Simulation summary

With r2SCAN, we obtain for the (01-1) surface of Na2Cu2Si4O11 (P-1, No. 2) (outermost layer Cu, subsurface NaO) a specific surface energy of 0.6 J m-2.
Calculations on the (111) surface of Ba2InTaO6 (Fm-3m) (ending in half a plane of In over BaO3) with r2SCAN yield a specific surface energy of 1.7 J m-2.
Calculations on the (10-10) surface of LaPt2B (P6_222, No. 180) (outermost layer half a layer of LaB, subsurface 2 Pt) with r2SCAN yield a specific surface energy of 1.5 J m-2.
With r2SCAN, we obtain for the (001) surface of Sr2PdO3 (Immm, No. 71) (outermost layer O, subsurface Sr) a specific surface energy of 0.7 J m-2.